Computed values

According to r²SCAN, orthorhombic SrMg₅Si₂ (Immm) has a Sr 4d partial density of states at the Fermi level per eV per Sr atom of 0.38 and a Si 3p partial density of states at the Fermi level per eV per Si atom of 0.31.

According to r²SCAN, Ca2YMg6 (P6/mmm) has a Ca 3d partial density of states at the Fermi level per eV per Ca atom of 0.89 and an Y 4d partial density of states at the Fermi level per eV per Y atom of 1.84.

According to r²SCAN, cubic TiFe₃ (Fm3̄m) has a Ti 3d partial density of states at the Fermi level per eV per Ti atom of 0.48 and a Fe 3d partial density of states at the Fermi level per eV per Fe atom of 0.57.

According to r²SCAN, triclinic Ti₃Nb₃Au (P1̄) has a Ti 3d partial density of states at the Fermi level per eV per Ti atom of 1.17, a Nb 4d partial density of states at the Fermi level per eV per Nb atom of 0.87 and an Au 5d partial density of states at the Fermi level per eV per Au atom of 0.13.

According to r²SCAN, tetragonal Ti₅Ru₄Pd (P4/mmm) has a Ti 3d partial density of states at the Fermi level per eV per Ti atom of 0.91, a Ru 4d partial density of states at the Fermi level per eV per Ru atom of 0.25 and a Pd 4d partial density of states at the Fermi level per eV per Pd atom of 0.67.

According to r²SCAN, rhombohedral CaHf₂Zn₉ (R3̄m) has a Ca 3d partial density of states at the Fermi level per eV per Ca atom of 0.54, a Hf 5d partial density of states at the Fermi level per eV per Hf atom of 1.29 and a Zn 3d partial density of states at the Fermi level per eV per Zn atom of 0.012.

According to r²SCAN, orthorhombic Dy₂FeC₄ (Ibam) has a Dy 5d partial density of states at the Fermi level per eV per Dy atom of 0.030, a Fe 3d partial density of states at the Fermi level per eV per Fe atom of 0.096 and a C 2p partial density of states at the Fermi level per eV per C atom of 0.019.

At the r²SCAN level, YMgZn (P-62m) shows an Y 4d partial density of states at the Fermi level per eV per Y atom of 1.38 and a Zn 3d partial density of states at the Fermi level per eV per Zn atom of 0.010.